Simulation summary

[RPBE] (41-51) twin boundary of WC (WC structure) (remark: not checked against measurements): grain boundary formation energy = 3.580 J m-2